TiWP2 [Imm2, no. 44] by r2SCAN => atomic volume 15 Å³/atom
(0 0 1) Nb3N2 surface [Immm, no. 71] by r2SCAN => surface formation energy 2.0 J/m²
La3SnO6 [R-3, no. 148] by HSE06 => magnetization M 0.0 Bohr magnetons per atom
AlSiO3 [P-31m, no. 162] by PBE0 => theoretical minimum direct energy gap 7.94 eV, ρ 3.19 g/cm^3, energy above the convex hull of competing phases 84 meV atom⁻¹
BaZnOSe [P6_3mc, no. 186] by HSE06 => theoretical bandgap energy 3.1 eV
Ti2Ge3 [Cmce], (010) surface by r2SCAN => surface formation energy 1.4 J/m²
Sr3Si2As4 [C2/c] by r2SCAN+rVV10 => enthalpy of formation -1.0 eV per atom
ZrIrSb [F-43m] by r2SCAN => E(PbFCl-type) − E(this structure) 400 meV atom⁻¹
Cu2CoTeO6 [I2_12_12_1, no. 24] by r2SCAN+U => enthalpy of formation -1.1 eV per atom
V6O13 [C2/m, no. 12] by HSE06 => theoretical bandgap energy 0.0 eV [lab value: V6O13 (phase not stated): band gap = 0.12 eV (100 K, insulating phase, approximate, angle-integrated photoemission gap, soft X-ray photoemission)]
(1 1 0) Co2GeP surface [P2_1/c, no. 14], no spin by r2SCAN => work function Φ 4.8 eV
RbCO2F [P2_1/c, no. 14] by r2SCAN => magnetization M 0.0 Bohr magnetons per atom